Calculated properties

Calculations on a free-standing HfO2 slab (parent phase: polar orthorhombic Pca21, orientation: (011), cation layers: 8) (polar axis: c, adsorbed NH3: 1 per face, cell area: 37 Å²) with r²SCAN+rVV10 (remark: not checked against measurements; includes the effect of the field from its faces' net charge; it may have no barrier to the lower form; only metastable) yield an excess stress per surface in the direction of the 5.22 Å cell edge (positive values tensile) of -1.43 N/m, an excess stress per surface transverse to the 5.22 Å cell edge (positive values tensile) of 0.45 N/m and a magnitude of the excess shear stress per face along the 5.22 Å cell edge of 0.10 N/m.